{"compound": "BaSrNb2O6", "space_group": "Fm-3m", "system": "neutral oxygen interstitial, 30-atom supercell", "method": "DFT-PBEsol", "largest atomic shift in the host crystal [Å]": 1.051}
{"compound": "MgSnO2", "space_group": "Pm", "system": "gallium incorporated on the magnesium sublattice (site 2 of 3), substitution level 1/6", "method": "PBE+D3(BJ)", "substitution energy E_sub [eV]": 3.27}
{"compound": "HfZrS3Se", "space_group": "Pm", "system": "sheet, layer number N = 1", "method": "PBE0@PBE", "calculated smallest direct gap [eV]": 2.440}
{"compound": "SnSiO4(010) slab", "space_group": "Cmmm", "system": "d_slab = 9.8 Å", "method": "DFT-PBE", "EA [eV]": 5.79}
{"compound": "211 MAX phase Ti2AlC", "system": "gallium incorporated on the aluminum sublattice, substitution level 1/8", "method": "PET-MAD-S 1.6 (machine-learned potential)", "substitution energy E_sub [eV]": -0.24}
{"compound": "HfZr2SnS8", "space_group": "Cm", "system": "sheet, number of layers: 2", "method": "r²SCAN+D3(BJ)", "energy of cleavage [J/m2]": 0.33}
{"compound": "Sn2SSe3", "space_group": "P3m1", "system": "neutral sulfur-on-selenium antisite defect (site 1 of 3), 24-atom supercell", "method": "HSE06@PBE", "calculated maximum gap around the Fermi energy [eV]": 1.206, "calculated energy gap between occupied and unoccupied states [eV]": 1.206}
{"compound": "PtNiCuAl2", "space_group": "P3m1", "method": "EAM (force field)", "bulk modulus [GPa]": 109}
{"compound": "SnO (stannous oxide)", "space_group": "Pmn21", "system": "sheet, number of layers: 3", "experiment": "SnO (P4/nmm): ionisation energy = 4.65 eV (film, p-type, measured in air, photoelectron spectroscopy in air)", "method": "PBEsol+D3", "ionisation energy [eV]": 4.95}
{"compound": "Sn3Ge2Si4C3", "space_group": "Cm", "method": "DFT-PBE", "electronic density of states near the Fermi level (within about 0.4 eV) [states/eV per atom]": 0.193, "enthalpy of mixing ΔH_mix from the Cm end members Ge5Si4C3 and Sn5Si4C3 [meV atom⁻¹]": 23.97}
{"compound": "Ga2AlSb3", "space_group": "P3m1", "system": "neutral gallium-on-antimony antisite defect (site 1 of 6), 36-atom simulation cell, with respect to the elemental phases", "method": "DFT-PBEsol", "formation energy [eV]": 1.07}
{"compound": "orthorhombic germanium monosulfide", "experiment": "formation enthalpy = -69 kJ/mol (orthorhombic)", "method": "PET-MAD-S 1.6 (machine-learned potential)", "remark": "doubtful: it includes the strain energy of another functional's geometry", "enthalpy of formation [eV/atom]": -0.26}